crystal, space group, system, theory, remark, result
H elimination from cyclo[CH2CH2CH2CH2CH]* to give cyclo[CH2CH2CH2CHCH]* + H* on the Si-terminated (112) face of tetragonal MoSi2, -, -, harmonic transition-state theory on optB88-vdW//rev-vdW-DF2, "the same calculation in rev-vdW-DF2 missed its lab check on barriers; the barrier may be too low, as DFT didn't follow the whole path", log10 k_fwd (s⁻¹) at 200 °C -3.3; log10 k_fwd (s⁻¹) at 300 °C -0.5; log10 k_fwd (s⁻¹) at 400 °C 1.6; base-10 logarithm of the per-site reverse rate constant in s⁻¹ at 300 °C and unit coverages 1.1
wurtzite AlN, P63mc, "O on N's site, charge +1", DFT (r2SCAN), -, shortest O–Al distance around O (×3) 1.95 angstrom; O–Al bond-stretching force constant (3 nearest Al neighbours) 2.4 eV/Å²; separation between oxygen and its 4th closest neighboring aluminum atom 1.97 angstrom; O–Al stretching force constant for the 4th nearest Al atom 1.8 eV/Å²
fragmentation of surface-bound Al(N(CH3)2)(C2H5) into Al(C2H5) and N(CH3)2 adsorbates on the aluminum-terminated (110) facet of Al3Ti, -, -, harmonic transition-state theory on RPBE//rev-vdW-DF2, -, log10 k_fwd (s⁻¹) at 200 °C 6.5; log10 k_fwd (s⁻¹) at 300 °C 7.7; log10 k_fwd (s⁻¹) at 400 °C 8.6; base-10 logarithm of the per-site reverse rate constant in s⁻¹ at 300 °C and unit coverages 7.9
non-crystalline InGaZnO4, -, "O atom (neighbours Ga at 1.83 Å (which has 4 O), Zn at 2.06 Å (5 O), In at 2.12 Å (5 O), Zn at 2.14 Å (5 O)), defect-free, quenched sample 5, 1 eV broadening, energy scale calibrated to ZnO's measured peak", r2SCAN with half a core hole, such values missed their lab check; a learned potential made the glass, "O K-edge absorption onset at a cross section of 0.25 Mb 532.59 eV; E_centroid (O K-edge XAS, 528–548 eV) 538.99 eV; oxygen K-edge absorption peak energy (1st of 2 peaks) 535.6 eV; energy position of oxygen K-edge XANES peak 2 of 2 540.4 eV"
bond-breaking step HCOOH* → COOH* + hydrogen adatom on rhodium (111) with a preadsorbed CH2CHCH2 density of 3.0 nm⁻², -, 1.01 nm² cell, rev-vdW-DF2, -, "carbon-hydrogen distance in the activated complex (bond being broken) 1.17 angstrom; rigid-slab imaginary frequency at the first-order saddle point, given as a positive number 290 cm-1; net charge on the adsorbate at the saddle point (Bader partitioning) -0.34 e; ZPE correction to E_a,fwd -0.06 eV"
organosilicate glass (SiCOH) with CH3/Si = 1/3 (Si30C10O55H30 model), -, "reaction Si-CH3 + HCl → Si-Cl + CH4 of one molecule with one Si-CH3 bond, at one 1.84 Å bond picked for a low transition state, with the attacked Si bonded to 3 O and 1 C, and the leaving C to 3 H and 1 Si at angles of 110°, 111° and 112° to the bond", PBE0-D3(BJ) on r2SCAN+rVV10 geometries, the glass is a bond-switching model, theoretical band gap at Γ of the host cell before the molecule is added 8.08 eV; theoretical E_g(Γ) of the cell in the reactant complex 7.97 eV; theoretical supercell bandgap at the Γ point in the transition state 6.75 eV; theoretical supercell band gap at Γ in the product state 8.08 eV
a-Si3N4 with 4.3 NH2/nm² and 4.3 NH/nm², -, "reaction N-H* + MoCl5 → N-MoCl4* + HCl at a full inhibitor layer of CF3C2H4SH (bound by CF3C2H4SH + NH2* → C3H4SF3* + NH3; 3.4 per nm²), 1.16 nm² cell", rev-vdW-DF2//r2SCAN+rVV10, "not checked against measurements; from a constrained structure, not a true saddle; its edge-sharing tetrahedra may be unusually reactive; one patch of a glass that a learned potential made; the slab has a lower form", "apparent activation energy relative to the separated reactants 0.77 eV; barrier height measured from the adsorbed state 1.28 eV; change in transition-state energy on inhibition, inhibited minus uninhibited, most favourable site on each surface 1.61 eV"
the gas-phase dissociation MoCpCl(CO)2 → MoCpCl(CO) + CO, -, -, B2GP-PLYP-D3(BJ)//ωB97X-D3(BJ), not checked against measurements; a ground state's spin is unsure, bond dissociation energy at 0 K 1.78 eV
Si3N4/GaN stack with interfaces on the polar GaN faces, -, N atom (bonded to 2 Si at 1.69 Å with an angle of 131°; 4.8 Å from the defect's centre; 1.6 Å into the amorphous Si3N4 from the interface at the N face (000-1) of GaN) at an N vacancy (charge -1; 5.5 Å into the amorphous Si3N4 from the interface at the Ga face (0001) of GaN) in a stack, PBEsol ΔSCF on HSE06 geometries, atoms' shifts narrowly missed their lab check; one small model of the interface; includes a wider rearrangement of the stack; atoms move off their sites; a bond of the stack has broken; includes this model's interface dipole, N 1s core-level shift relative to the mean binding energy inside defect-free GaN -1.21 eV; initial-state contribution to the N 1s core-level shift relative to the mean line position inside defect-free GaN -1.68 eV; final-state contribution to the N 1s binding-energy shift relative to the mean line inside defect-free GaN 0.47 eV
vdW heterojunction of 1L CdBr2 on 1L InSe with antiparallel AbbA-BaC stacking order, -, "sites lettered from the bottom, anions in capitals, strained to a common lattice", r2SCAN+rVV10, not checked against measurements, vertical distance between the nearest atomic planes of adjacent layers 3.189 angstrom; potential step (top vacuum minus bottom vacuum) 64.5 mV; interlayer shear frequency ω_S in the rigid-layer model 12.7 cm-1; rigid-layer compressional mode frequency 24.9 cm-1; Δn_e transferred from the lower to the upper layer -1.67 ×10¹² cm⁻²
tetragonal barium titanium oxide, -, ruthenium-on-barium substitution, r2SCAN with HSE06 band edges, the perfect host is probably unstable at 0 K; less sure for a partly filled d or f shell; a charge may not be stable; the host's gap is unsure, transition level ε(0/-1) measured from the VBM 2.96 eV; transition level ε(0/-1) measured down from the CBM 0.34 eV; transition level ε(-1/-2) measured from the VBM 3.19 eV; transition level ε(-1/-2) measured down from the CBM 0.12 eV
bulk anatase (I41/amd) TiO2, -, -, r2SCAN+rVV10, not checked against measurements, volume per cation 33.95 Å³
dissociative attachment process e + CFClBrI → I⁻ + CFClBr in the gas phase, -, -, PBE0-D3(BJ)//ωB97X-D3(BJ), not checked against measurements, thermodynamic energy threshold E_thr at 0 K -1.19 eV
"4H-SiC(000-1), otherwise H-terminated", -, "reaction SiHCl3(g) → SiHCl2* + Cl* (dissociative adsorption) at two neighbouring top atoms (bare C and bare C), 0.98 nm² cell", HSE06-D3(BJ)//r2SCAN+rVV10, not checked against measurements, binding energy before reaction (negative if bound) -0.57 eV; reaction energy relative to the separated reactants -3.25 eV
diamond cubic Si, Fd-3m, "B on Si's site, in its lowest form at each charge", DFT (r2SCAN), -, "one third of the trace of the isotropic elastic dipole tensor, Tr(P)/3, in the -1 charge state with the Fermi energy at the valence-band edge (positive if the defect expands the lattice) -11.0 eV"
amorphous oxide with a metal composition of In:Ga:Zn = 10:1:1, -, "In atom (bonded to 6 O; 2.76 Å from the defect) at interstitial H (charge -1; as H on metal; nearest metals In at 1.8 Å, In at 2.1 Å, In at 2.8 Å, In at 2.8 Å and In at 2.8 Å)", HSE06 on r2SCAN geometries, "such values missed their lab check, which had only other elements; a learned potential made the glass; usually not the lowest form at this charge", indium-115 quadrupolar coupling C_Q 174 MHz
cubic Li2IrIn, F-43m, r2SCAN structure, DFT (r2SCAN), -, ρ₀λ product (constant mean free path approximation) 11.5 ×10⁻¹⁶ Ω m²
the aqueous cleavage of the Si-Si bond of Si(OH)3-SiH3 (a cluster model of silicon) by HF, -, "3 further explicit waters, etchant at 1 mol/L, associative path", DLPNO-CCSD(T)/CBS//B3LYP-D4 plus ωB97M-V/SMD solvation, this method missed its lab check, "Gibbs energy change ΔG for forming the prereaction complex from the separated reactants at 25 °C 20.8 kJ mol⁻¹; free energy of TS1 with respect to the isolated reactants at 25 °C (Si–F formation with 2 H transfers) 64.7 kJ mol⁻¹; free energy ΔG of the reaction intermediate referenced to infinitely separated reactants (adduct, 25 °C) 45.5 kJ mol⁻¹; free energy of the second transition state (Si–Si bond breaking, 3 hydrogen transfers) with respect to the isolated reactants at 25 °C 82.6 kJ mol⁻¹; relative free energy of the product complex (PC) at 25 °C, with the sum of the isolated reactants set to zero -122.6 kJ mol⁻¹"
reaction WH2Cp2* + O* → WH2(cyclo[CCHCHCHCH])(Cp)* + OH* on W(110), -, -, rev-vdW-DF2, "this method missed its lab check; the barrier may be far too high, as the path may not begin at the reactant's lowest pose", E_a relative to separately adsorbed reactants 1.90 eV
isolated neutral Ti–Pb atom pair, -, "lowest electronic state found, relative to the separate atoms", scalar-relativistic r2SCAN, not checked against measurements, pair interaction energy at an interatomic distance of 0.7 Å 769.9 eV; pair interaction energy at an interatomic distance of 0.8 Å 463.9 eV; pair interaction energy at an interatomic distance of 0.9 Å 292.4 eV
reaction 2 Ru(CO)5(g) + Si3H8(g) → Ru2Si3(s) + 10 CO(g) + 4 H2(g), -, -, ωB97M(2) with measured sublimation enthalpies and rev-vdW-DF2's formation energy of the solid, the same calculation in ωB97M-V missed its lab check, reaction enthalpy at 298 K 0.72 eV
MnP-type nickel monosilicide, Pnma, phosphorus-on-nickel substitution, DFT (PBEsol), not checked against measurements, lowest eigenvalue of the elastic dipole tensor (positive for lattice expansion) 1.5 eV; median of the three elastic dipole tensor eigenvalues (positive when the crystal tends to expand) 12.6 eV; maximum eigenvalue of the elastic dipole tensor P_ij (positive = expansive) 12.9 eV
"vacant O site with NH introduced, near the interface of amorphous SiO2 on amorphous InGaZnO4", -, 1.3 Å into the amorphous InGaZnO4 from interface 1, HISS, one site in one model; a lower structure may be missing; the passivant doesn't stay bonded at the defect; includes a wider rearrangement of the stack; not checked against measurements, "NH-radical binding energy (bound if >0), q = +2 before and after binding 1.59 eV"
amorphous oxide with a metal composition of In:Ga:Zn = 2:2:1, -, "O atom (bonded to 2 In and 1 Zn; to 3 In and 1 Zn without the defect; 1.81 Å from the defect) at interstitial H (charge -1; as a hydroxyl; nearest metals In at 2.5 Å, Zn at 2.5 Å, In at 2.9 Å, Zn at 3.0 Å and In at 3.2 Å)", DFT (r2SCAN), "not checked against measurements; a learned potential made the glass; metals trap two of the electrons, and in HSE06 such forms are almost never as stable as charge +1; includes a lasting rearrangement of the glass; without the cell's charged background, about 0.2 eV higher per unit of positive charge; with the core hole its sign may differ", initial-state O 1s core-level binding energy shift relative to the O average in the defect-free film -0.58 eV; initial-state O 1s core-level binding energy shift relative to the same atom in the defect-free structure -0.58 eV
amorphous Hf2Si2O5N2, -, "reaction Si-N + HF → Si-F + H-N of one molecule with one Si-N bond, mean over 2 typical bonds", r2SCAN on r2SCAN+rVV10 geometries, the same calculation in r2SCAN+rVV10 missed its lab check on reaction energies; a learned potential made the glass; the search is unsure in glasses with a metal; many such bonds gave no path; at some sites the attacked bond doesn't fully break, overall reaction energy from the free gas molecule and guest-free glass to the product (negative if downhill) -0.30 eV
amorphous SiO2 between TaN(001) electrodes with 4.0 more O per nm², -, mean line of the regular Si atoms 3 to 5.5 Å from the metal in the amorphous SiO2 in a stack, PBEsol ΔSCF on r2SCAN geometries, one small model of the interface; the oxide's binding energies are probably too high, "Si 2p binding energy relative to the Fermi level, calibrated to one measured line 103.33 eV"
the gas-phase reaction GaH2(SH) → GaH2 + SH, -, -, a collision-limit estimate on ωB97M(2)//PBE0-D3(BJ), not checked against measurements, log10 of the upper limit to the high-pressure-limit rate constant (s⁻¹) at 200 °C -23.8; log10 of the upper limit to the high-pressure-limit rate constant (s⁻¹) at 300 °C -16.6; log10 of the upper limit to the high-pressure-limit rate constant (s⁻¹) at 400 °C -11.6
gallium(III) arsenide, -, "bismuth-on-arsenic substitution, with the pure elements as reservoirs", r2SCAN with HSE06 band edges, not checked against measurements, formation energy (E_F = E_g/2) 1.35 eV; most stable charge state with the Fermi level at midgap 0.00 e
"AlN (wurtzite), Ge content 12.5% of cation sites, compensating cation vacancies 4.17% of cation sites", -, "stress-free, one quasi-random Al40Ge6N48 cell, uniform polarization reversal through the layered hexagonal structure", r2SCAN+rVV10, -, mean distance moved by the anions relative to the cations 1.181 angstrom; path-averaged dynamical charge of the anion -2.99 e
•N=Si2 center near the interface of Si4O5N2 on Si(001), -, "3.7 Å into the amorphous Si4O5N2 from interface 2, total charge 0, reaction: N-H + H′2 → N-H′ + HH′", r2SCAN+rVV10, one path at one site in one model; not checked against measurements, initial-state energy E_IS referenced to the isolated neutral passivated dangling bond and H2(g) -0.13 eV; TS energy vs. isolated neutral passivated site + H2(g) 3.13 eV; final-state energy minus the summed energies of the separate neutral passivated site and gas-phase H2 molecule 0.00 eV
a-SiO2 with a surface OH coverage of 4.1 per nm², -, "bis(2,4-dimethylpentadienyl)ruthenium adsorbed on a full inhibitor layer of (dimethylamino)trimethylsilane (bound by SiMe3(NMe2) + H* → SiC3H9* + C2H7N; 2.8 per nm²), less one molecule per cell,, 1.45 nm² cell", HSE06-D3(BJ)//r2SCAN+rVV10, not checked against measurements; one patch of a glass that a learned potential made; the slab has a lower form, non-dissociative adsorption energy (negative if bound) -0.82 eV
gaseous HfF3(PH3), -, name: trifluoro(phosphine)hafnium, ωB97M-V//ωB97X-D3(BJ), not checked against measurements, AEA to a weakly bound anionic complex of fragments 1.03 eV